Computed values

Cs6HgO2 (10-11) (space group P-31m) | r2SCAN+rVV10 | E_surf 0.1 J m⁻²
mitrofanovite Pt3Te4 | Ziman's formula (on r2SCAN's electron-phonon coupling, with PBEsol's spin-orbit correction) | relative increase in electron-phonon resistivity with temperature at 300 K in r²SCAN (spin-orbit correction included, if any) 0.348 % per K
MgBe2Te3 (space group Imm2) | DD-r2SCANH with spin-orbit coupling | calculated energy band gap 2.9 eV
AgAlSnS4 (space group Imma) | r2SCAN+rVV10 | net spin moment 0.0 μ_B/atom
AgSn2Se3 (space group Immm), (010) surface | r2SCAN+rVV10 | work function 4.5 eV
Hf3Fe8Ga (space group P3m1) | DFT (r2SCAN) | bulk modulus K 149 GPa
Zr8C4N3 (20-1) (space group C2/m) | DFT (r2SCAN) | E_surf 1.7 J m⁻²
6H-Ba4Ta2O9 (space group P63/m) | Boltzmann equation in the hybrid HSE06 | κC/(κP + κC) at 300 K (phonon BTE, HSE06) 38.40 % | lattice thermal conductivity anisotropy κ_max/κ_min at 300 K (HSE06) 1.39 | κL along the lowest-κL direction (HSE06, 300 K) 0.76 W m-1 K-1 | mean phonon Γ/ω (HSE06, 300 K) 7.5 % | direction-averaged lattice thermal conductivity κ_lat at 300 K from the HSE06 phonon BTE 0.96 W m-1 K-1
Y2MgSe4 (space group Fd-3m) | DFT (r2SCAN) | bulk modulus K 56 GPa
KNbO2(SeO4)·H2O (space group P21/c) | r2SCAN, from the elastic constants | longitudinal sound velocity vl (polycrystalline average) 4.10 km/s | shear-wave speed in the polycrystal 2.26 km/s | Debye temperature θD calculated from elastic constants 313 K
Mn3Rh13 (space group Im-3m) | DFT (r2SCAN) | cell volume per atom 14 Å^3/atom
Ca6ZrO8 (space group Fm-3m) | Boltzmann equation in r2SCAN | fractional contribution of intermode tunnelling to κph at T = 300 K from the phonon Boltzmann equation in r2SCAN 5.56 % | max-to-min anisotropy ratio of the phonon thermal conductivity at 300 K from r²SCAN BTE calculations 1.00 | worst-direction phonon thermal conductivity kph at 300 K (Boltzmann transport, r2SCAN) 7.47 W m-1 K-1 | mean phonon Γ/ω at 300 K (r2SCAN BTE) 1.94 % | orientationally averaged κ_lat at 300 K from r2SCAN 7.5 W m-1 K-1